Simulation summary

| crystal | system | method | θ_Cl-Si-F [degrees] |
|---|---|---|---|
| gaseous SiFClBr2⁺ | doublet, cation of: dibromochlorofluorosilane | ωB97X-D3(BJ) | 115 |